Simulation summary

The reaction Si-N + HBr → Si-Br + H-N of one molecule with one Si-N bond in non-crystalline Hf2Si2O5N2 (single site selected for low ETS, d(Si–N) = 1.78 Å, attacked Si bonded to 2 O + 2 N, leaving N to 1 Si + 3 Hf at θ = 98°, 112°, 136° from this bond) was studied in r2SCAN+rVV10 (remark: not checked against measurements; a learned potential made the glass; other bonds change too; the search is unsure in glasses with a metal), where its energy of the molecule beside the bond before it reacts (relative to the free gas and the empty glass) equals 0.42 eV.
Within r2SCAN on r2SCAN+rVV10 geometries, the reaction Se-Se + HCl → Se-Cl + H-Se of one molecule with one Se-Se bond in non-crystalline As2Se3 (at one typical 2.35 Å bond, attacked Se bonded to 1 Se and 1 As, leaving Se bonded to 1 Se and 1 As at 103° to the bond) (remark: not checked against measurements; a learned potential made the glass) is found to have an energy of the molecule beside the bond before it reacts (relative to the free gas and the empty glass) of 0.11 eV.
The reaction Hf-O + H2 → Hf-H + H-O of one molecule with one Hf-O bond in non-crystalline HfAl2O5 (local geometry of one site selected for a low transition state: Hf–O 1.93 Å, Hf–O–Hf 150°, 7 O nearest neighbours at the attacked Hf, 2 Hf at the leaving O) was studied in r2SCAN on r2SCAN+rVV10 geometries (remark: not checked against measurements; a learned potential made the glass; the search is unsure in glasses with a metal), where its energy of the molecule beside the bond before it reacts (relative to the free gas and the empty glass) equals 0.67 eV.
The reaction Si-H + HCl → Si-Cl + H2 of one molecule with one Si-H bond in hydrogenated amorphous silicon, with 10% H (modelled as H12Si108) (at one 1.49 Å bond picked for a low transition state, with the attacked Si bonded to H at 1.49, Si at 2.40, Si at 2.44 and Si at 2.47 Å, and the leaving H to 1 Si) was studied in r2SCAN on r2SCAN+rVV10 geometries (remark: not checked against measurements; a learned potential made the glass; some cells of the glass have a lower form), where its energy of the molecule beside the bond before it reacts (relative to the free gas and the empty glass) equals -0.14 eV.
Within r2SCAN+rVV10, the reaction Ge-Se + HF → Ge-F + H-Se of one molecule with one Ge-Se bond in non-crystalline GeSe (one representative site, d(Ge–Se) = 2.4 Å, ∠Ge–Se–Ge = 98°, attacked Ge bound to 4 Se, leaving Se to 2 Ge) (remark: not checked against measurements; a learned potential made the glass) is found to have an energy of the molecule beside the bond before it reacts (relative to the free gas and the empty glass) of -0.25 eV.
The reaction Ge-Se + HCl → Ge-Cl + H-Se of one molecule with one Ge-Se bond in non-crystalline GeSe2 (local geometry of one site selected for a low transition state: Ge–Se 2.44 Å, Ge–Se–Ge 94°, 2 Se nearest neighbours at the attacked Ge, 2 Ge at the leaving Se) was studied in r2SCAN+rVV10 (remark: not checked against measurements; a learned potential made the glass), where its energy of the molecule beside the bond before it reacts (relative to the free gas and the empty glass) equals -0.15 eV.
Within r2SCAN+rVV10, the reaction Si-N + H2 → Si-H + H-N of one molecule with one Si-N bond in non-crystalline Si4O5N2 (one representative 1.71 Å bond, attacked Si coordinated by 1 O and 3 N, leaving N by 3 Si at 113° and 119° to that bond) (remark: not checked against measurements; a learned potential made the glass) is found to have an energy of the molecule beside the bond before it reacts (relative to the free gas and the empty glass) of -0.07 eV.
Within r2SCAN+rVV10, the reaction Sr-O + H2 → Sr-H + H-O of one molecule with one Sr-O bond in non-crystalline SrTiO3 (attack at Sr in 8-fold O coordination, breaking a typical 2.36 Å bond to O, which has 1 Ti and 3 Sr nearest neighbors and bond angles of 102°, 110° and 118° with that bond) (remark: not checked against measurements; a learned potential made the glass; the search is unsure in glasses with a metal) is found to have an energy of the molecule beside the bond before it reacts (relative to the free gas and the empty glass) of 0.08 eV.